At the BLYP level, triclinic FeWO₄ [P-1, No. 2] shows a magnetization M of 0.67 μB per atom.

According to AM05, hexagonal Mn₄HgGaC₂ [P-6m2, No. 187] (spins alternating (11-20) planes) has a magnetization M of 0.00 μB per atom.

When HoMn2 (C15 cubic Laves, Fd-3m) is measured, the saturation moment per atom is 2.15 μB (4 K, net of Ho and Mn sublattices, neutron profile refinement). According to DFT (PBEsol), cubic HoMn₂ [Fd-3m, No. 227] (remark: doubtful) has a magnetization M of 1.04 μB per atom.

At the r2SCAN meta-GGA level, FeAg9Zn2 [P4/mmm] (on the lattice of FePd9Zn2) shows a magnetization M of 0.26 μB per atom.

At the BEEF-vdW level, tetragonal LaMnSiN [P4/nmm, No. 129] shows a magnetization M of 0.35 μB per atom.

At the r2SCAN meta-GGA level, Ti3VCrN5 [R3m] shows a magnetization M of 0.36 μB per atom.

According to DFT (PBEsol), tetragonal MnCo₈ [I4/mmm, No. 139] has a magnetization M of 1.79 μB per atom.

According to r2SCAN meta-GGA, monoclinic Li₅IrO₄ [C2/m, No. 12] has a magnetization M of 0.20 μB per atom.

According to LAK, tetragonal Fe₃Co₄Sn [P4/mmm, No. 123] has a magnetization M of 2.00 μB per atom.

According to HISS, Y2Mn3RuSi4 [P-4m2] has a magnetization M of 1.18 μB per atom.

According to HSE06 hybrid DFT, rhombohedral TlAgMnSnBr₆ [R3, No. 146] has a magnetization M of 0.50 μB per atom.

According to r2SCAN meta-GGA, Y2Fe3Al [R-3m] has a magnetization M of 0.00 μB per atom.

At the DFT-LDA level, tetragonal Fe₄IrCoSi₂ [P-4m2, No. 115] shows a magnetization M of 1.15 μB per atom.

At the rSCAN level, CoCu [P-3m1] (at 10 GPa) shows a magnetization M of 0.89 μB per atom.

At the r2SCAN meta-GGA level, trigonal Nb₃CrC₂N₂ [P3m1, No. 156] (spins ferromagnetic) shows a magnetization M of 0.25 μB per atom.

When MnB2 (P6/mmm) is measured, the saturation moment per atom is 0.0633 μB (AlB2 type). At the rVV10+SOC level, hexagonal MnB₂ [P6/mmm, No. 191] shows a magnetization M of 0.00 μB per atom.